Computed values

formula, symmetry, case, method, remark, result
W adatom at a close-packed Ir(100) step, -, -, GGA-PBEsol, "the adatom is metastable, as it's lower once it enters or rearranges the surface", E(step foot) − E(terrace) -0.333 eV
"the aqueous cleavage of the Zn-O bond of Zn(OH)(H2O)2-OZn(OH)(H2O)2 (a cluster model of an oxide of In, Ga, Zn or Sn, such as IGZO or ITO) by HF2⁻ with NH4⁺", -, "3 further explicit waters, etchant at 1 mol/L, its parts already together, a path on which the metal first binds the new group", r2SCAN-D4/SMD//B3LYP-D4, "this method missed its lab check; the metal has fewer neighbors than in many solids, so may react far more easily than its film; the metal may hold too few waters; ωB97M-V's barriers on metals are below measured ones; forms with a further bridge, which can be much lower, were left out", "Gibbs free energy barrier at 25 °C (largest rise from the reactants or any preceding minimum, including off-path minima) 53.2 kJ/mol; log10 of the Eyring rate constant per bond (s⁻¹) at 25 °C and 1 M preassociated etchant 3.5"
α-cristobalite SiO2(101) with 4.9 single silanols per nm², -, "band of the Si-O stretch of OH bonded to Si (mixed with the bend of OH bonded to Si; motion of the slab's own bonds; 5 modes per cell) at the reacting site before the step O-SiMe3* + AlMe3 → O-AlMe2* + SiMe4 (earlier: SiMe3(NMe2) binds at O-H and loses NMe2 as HNMe2), 1.6 nm² cell", rev-vdW-DF2, such values missed their lab check in r2SCAN+rVV10, harmonic vibrational frequency (intensity-weighted average) 895 cm^-1
amorphous gallium zinc oxide with an atomic Ga:Zn ratio of 1:2, -, "Zn atom (bonded to 5 O; to 4 O without the defect; 3.94 Å from the defect) at an O vacancy (charge +2; the missing O was bonded to 2 Ga and 2 Zn; nearest metals Zn at 2.1 Å, Ga at 2.5 Å, Ga at 2.6 Å, Ga at 2.6 Å and Zn at 2.7 Å)", r²SCAN, such values missed their lab check; a learned potential made the glass, ⁶⁷Zn quadrupole coupling C_Q (eQV_zz/h) 26.5 MHz; asymmetry η_Q of the quadrupole coupling tensor 0.65
insertion SiH(CH₃)₃(g) + SiCl₂(g) → CH₃SiH(CH₃)SiCl₂CH₃(g), -, -, transition-state theory with Eckart tunneling on PBE0-D3(BJ)//ωB97X-D3(BJ), the same calculation in ωB97M-V missed its lab check on rates; may be far slower at low pressure, "log10 rate constant (cm3 molecule-1 s-1, 100 °C, high-P limit) -26.7; log10 rate constant (cm3 molecule-1 s-1, 200 °C, high-P limit) -24.3; log10 rate constant (cm3 molecule-1 s-1, 300 °C, high-P limit) -22.6; log10 rate constant (cm3 molecule-1 s-1, 400 °C, high-P limit) -21.5"
HfO₄Zr, #7, "Al incorporated on the Hf sublattice, overall spin moment 2 μB when the defect charge is +1, 1 μB when it is 0", HISS, the same atoms are lower as another defect; such values missed their lab check, emission linewidth at 0 K for electron capture by the +1 charge state 0.53 eV
bare Rh(111), -, "ordered monolayer of the alkyne C10H18 (R-C≡CH → RCC* + ½ H2, R = octyl), 4.02 molecules per nm², 1 per cell", rev-vdW-DF2, not checked against measurements, monolayer formation energy per molecule from the uncoated substrate and the vapor (negative values favorable) -2.65 eV; area-normalised energy of reaction between the uncoated substrate and the vapour (negative when exothermic) -10.7 eV/nm²; surface work function prior to functionalisation 5.46 eV
cubic O₃Y₂, -, "Bi incorporated on the Y sublattice, charge -3, spin 1/2, on the Y site with 6 O at a mean 2.28 Å, about C1 symmetry, nucleus: O with 3 Y at 2.10 to 2.27 Å, 3.2 Å from the atom with the most spin", HSE06, this charge is never the stable one, principal component of A(¹⁷O) with the smallest absolute value -5.99 MHz; ¹⁷O principal hyperfine coupling constant (middle by magnitude) -6.16 MHz; oxygen-17 hyperfine interaction tensor eigenvalue farthest from zero -18.5 MHz; core contribution to the ¹⁷O Fermi contact term 3.15 MHz
AlAs, #216, "Al PKA, 9.95 eV PKA bonded to 4 As, 144-atom supercell, 0 K, recoil along [0.34 0.92 -1], 49° from the direction to a bonded neighbor, impact parameter 1.0 Å relative to the Al atom 3.9 Å ahead, single trajectory", PBEsol on r2SCAN geometries, not checked against measurements, trajectory's peak potential energy above that of the defect-free crystal 7.26 eV
"V_O complex with 2 N replacing 2 neighboring O, near the a-HfO₂/a-SiO₂ interface", -, "d_int = 0.3 Å (in a-HfO₂, from interface #1)", HSE06, one site in one model; a metastable level; involves a charge at which two N have bonded as N2 or its anion; a nearby site is lower; a lower state of another sort isn't counted; includes a wider rearrangement of the stack; its depth differs with its charge; this method missed its lab check, "E(+3/+2) − E_V, with E_V of amorphous HfO₂ 1.39 eV"
SiH3N(CH3)2 adsorbed on Si-terminated PtSi(011) (axes b < a < c) precovered with 5.1 F per nm², -, 1.58 nm² cell, rev-vdW-DF2, -, nearest-neighbour H_ads–Pt_surf distance 1.88 Å; intramolecular C–N bond length of the adsorbed species 1.46 Å; intramolecular N–Si bond length of the adsorbed species 1.70 Å; longest silicon-hydrogen bond length in the adsorbate 1.63 Å
4H-CSi, -, "complex of Al incorporated on the Si sublattice and Sc incorporated on the Si sublattice, 4H polytype, charge -1, spin 1/2, on the hexagonal site of Si and the quasi-cubic site of Si, about Cs symmetry, nucleus: C with 4 Si at 1.87 to 1.91 Å, 2.81 Å from the atom with the most spin, mean of 2 alike", HSE06, -, ¹³C hyperfine tensor eigenvalue with the smallest absolute value 11.1 MHz; ¹³C hyperfine tensor eigenvalue with the second-largest absolute value 11.2 MHz; principal ¹³C hyperfine coupling constant of largest magnitude 30.2 MHz; core-polarization correction to the ¹³C Fermi-contact hyperfine coupling -6.60 MHz
gas-phase ion-pair formation e⁻ + V(NMe2)3 → V(NMe2)2⁻ + NMe2⁺ (rearranged) + e⁻, -, -, r2SCAN-D4//ωB97X-D3(BJ), not checked against measurements; a ground state's spin is unsure, minimum energy thermochemically required for the reaction at 0 K 8.72 eV
"hydroxylated wurtzite ZnO(10-10), with 3.0 terminal OH, 3.0 bridging OH and 3.0 H2O per nm²", -, "Ga atom (in C2H6Ga; bonded to 2 C, and to 2 O of the surface) of the adsorbed product of the step O-H* + GaMe3 → O-GaMe2* + CH4, coverage 0.75 per nm²", PBEsol ΔSCF on r2SCAN+rVV10 geometries, "its lab check passed, but had no case like this; its calibration, in a metal, may not carry over; the product may have lower forms", "Ga 2p3/2 binding energy (referenced to the vacuum level of the adsorbate-free surface, calibrated to one measured line) 1121.56 eV"
amorphous InGaZnO4 of low density (5.24 g/cm³), -, "H atom (neighbours Zn at 1.64 Å (which has 2 O), Zn at 1.71 Å (3 O); nearest O at 2.79 and 3.03 Å) at an O vacancy holding one H (charge 0; as H on metal; the missing O was bonded to 2 Ga and 1 Zn; nearest metals Zn at 1.6 Å, Ga at 1.9 Å, Ga at 2.7 Å, Zn at 2.8 Å and Zn at 3.6 Å)", HSE06 on r2SCAN geometries, a learned potential made the glass; this form is never the stable one in HSE06, integrated s spin density within the atom's PAW sphere 0.018 electrons
Mo(110) slab with a p(2×1) array of O adatoms in threefold-coordinated hollows (½ monolayer), -, "reacted dicobalt hexacarbonyl tert-butylacetylene (rearranged), coverage 0.55 × 10¹⁴ cm⁻²", r2SCAN on r2SCAN+rVV10 geometries, other products may be lower, work function with the adsorbate present 4.64 eV
amorphous form of In₂O₃, -, "O atom (bonded to 4 In; 3.35 Å from the defect) at an O vacancy (charge 0; the missing O was bonded to 4 In; nearest metals In at 1.7 Å, In at 2.0 Å, In at 2.3 Å, In at 2.7 Å and In at 3.4 Å)", LAK on r2SCAN geometries, such values missed their lab check; a learned potential made the glass, ¹⁷O quadrupolar coupling constant C_Q -0.85 MHz
oxygen interstitial close to the amorphous Al₂O₃/amorphous InGa₃Zn₂O₈ interface, -, "depth 5.8 Å in amorphous InGa₃Zn₂O₈ measured from interface 1, 1 O bonds in the +2 charge state, 1 Ga + 2 In + 1 Zn bonds in the -2 charge state", HSE06, one site in one model, "net spin magnetic moment in charge state +1 1 μB; nearest-neighbor distance of the O atom, to O, charge state +1 1.296 Å; intrinsic atomic orbital (IAO) partial charge of O in charge state +1 -0.28 e; largest Hirshfeld-projected spin on any one atom, an O atom, charge state +1 0.54 μB"
the gas-phase silylation Rh(Me-amd)(CO)2 + Si2H6 → Rh(SiH3)(CO)2 + SiH3N(C(CH3)(NCH3))(CH3), -, "Me-amd: N,N'-dimethylacetamidinate", PW6B95-D3(BJ)//ωB97X-D3(BJ), not checked against measurements, "TS enthalpy at 298 K relative to separated reactants (singlet pathway, step 1 of 2) 38.5 kJ/mol"
baddeleyite-type HfO₂, -, "complex of Ca incorporated on the Hf sublattice and a Cu interstitial, ground-state configuration in each charge state", DD-r2SCAN, the supercell may bias an open shell's anisotropy; not checked against measurements, "strain derivative of the formation energy in charge state 0 under tensile biaxial strain in the (001) plane -229 meV/%; slope of defect formation energy vs. axial tensile strain, uniaxial stress in the [100] direction, q = 0 -135 meV/%"
amorphous gallium zinc oxide with an atomic Ga:Zn ratio of 2:1, -, "Ga atom (bonded to 5 O; to 4 O without the defect; 3.70 Å from the defect) at interstitial H (charge -1; as H on metal; nearest metals Ga at 1.6 Å, Zn at 1.8 Å, Ga at 3.0 Å, Ga at 3.1 Å and Ga at 3.2 Å)", r²SCAN, "not checked against measurements; a learned potential made the glass; usually not the lowest form at this charge; includes a lasting rearrangement of the glass; without the cell's charged background, about 0.2 eV higher per unit of positive charge; with the core hole its sign may differ", "initial-state Ga 1s binding energy relative to the average for gallium in the defect-free film -0.39 eV; Ga 1s binding energy shift without final-state effects, relative to the same atom in the absence of the defect -0.56 eV"
amorphous HfO₂/monolayer WS₂ stack, -, W atom (bonded to 5 S at 2.37 to 2.40 Å; 2.4 Å from the defect's centre; 3.0 Å into the monolayer WS2 from the other interface) at an S vacancy (charge 0; 1.5 Å into the monolayer WS2 from the interface) in a stack, r2SCAN ΔSCF on HSE06+D3(BJ) geometries, atoms' shifts narrowly missed their lab check; one small model of the interface, "ΔBE (W 4f, same atom, with defect minus without) -0.07 eV"
luzonite AlAs₄Ga₃, #215, "H interstitial, alloy with an ordered atomic arrangement", G0W0@r2SCAN + r2SCAN relaxation energies, a lower state may be missing; not converged with the cell's size; not checked against measurements, transition level ε(+1/−1) measured from the VBM 0.99 eV
amorphous Ga-Zn oxide (Ga:Zn = 1:5), -, "Zn atom (bonded to 4 O at 1.93 to 2.12 Å), defect-free, quenched sample 6", r2SCAN with semicore states, such values missed their lab check; a learned potential made the glass, ⁶⁷Zn quadrupole coupling C_Q (eQV_zz/h) 24.9 MHz
P, #64, "black-P-type (axes a < c < b), uniaxial tensile stress along [001]", r2SCAN+rVV10, not checked against measurements, engineering strain at the peak of the tensile stress–strain curve 27.5 %
bare Cu(111) surface, -, "F atom (bonded to P; one of 3 alike) of intact adsorbed PF3, coverage 1.14 × 10¹⁴ cm⁻²", r2SCAN ΔSCF on r2SCAN+rVV10 geometries, "its lab check passed, but had no case like this", "binding energy of the F 1s photoemission line (zero at the Fermi level, calibrated using one measured line) 687.16 eV"
amorphous Si3N4 with 4.3 F and 4.3 NH per nm², -, "etch step (*N)2(*NH)SiF + HF(g) → (*N)(*NH)SiF2 + *NH (HF breaking the Si-N back bond (to *N)), at the Si that starts bonded to F at 1.59, N at 1.69, N at 1.80 and N at 1.84 Å, whose 1.80 Å bond breaks, 1.16 nm² cell", r2SCAN+rVV10, "a ligand bridges two atoms, which the equation doesn't show; its edge-sharing tetrahedra may be unusually reactive; one patch of a glass that a learned potential made; one site of one small amorphous model; the surface is metastable, as it has a lower form", "computed thin-slab energy gap with the products still on the surface, taking surface states into account 4.28 eV"
the gas-phase dissociative ionization e⁻ + CrCp(CO)(NO) → CrCp(NO)⁺ + CO + 2 e⁻, -, -, ωB97M-V//ωB97X-D3(BJ), not checked against measurements; spin-contaminated; a ground state's spin is unsure, minimum energy thermochemically required for the reaction at 0 K 8.26 eV
Ti₃AlC–monoclinic HfO₂–Ti₃AlC junction with all three layers (001)-oriented, -, Al atom (bonded to 8 Ti at 2.65 to 2.81 Å and 1 Y at 3.41 Å; bonded to the added Y; 0.3 Å into the electrode from the electrode's outer plane) at Y on Hf's site (2.9 Å into the monoclinic HfO2(001) from the electrode's outer plane) in a stack, LAK ΔSCF on r2SCAN geometries, atoms' shifts narrowly missed their lab check; one small model of the interface; the stack's own moments are left out, "Al 2p CEBE (zero at E_F, scale calibrated to one measured line) 71.48 eV"
the reaction MoH2(Cp)* → MoH2* + (Cp)* on Mo/Si-terminated tetragonal MoSi2(110), -, -, harmonic transition-state theory on optB88-vdW//rev-vdW-DF2, the same calculation in rev-vdW-DF2 missed its lab check on barriers, "log10 of the forward rate constant in s⁻¹ at 200 °C -4.4; log10 of the forward rate constant in s⁻¹ at 300 °C -1.2; log10 of the forward rate constant in s⁻¹ at 400 °C 1.1; 300 °C reverse rate constant per site at unit coverages, log10(k/s⁻¹) 10.3"
Al₇BN₈, #8, "C incorporated on the B sublattice, alloy with an ordered atomic arrangement", r2SCAN with HSE06 band edges, a further charge may be stable; this method missed its lab check, lowest stable charge state -2 e
bare TiN(100) surface, -, "ordered monolayer of the carboxylic acid C8H8O2 (R-COOH → RCOO* + ½ H2, R = benzyl), 2-molecule cell, 4.48 molecules/nm²", optB88-vdW on rev-vdW-DF2 geometries, not checked against measurements, monolayer formation energy per molecule from the uncoated substrate and the vapor (negative values favorable) -2.99 eV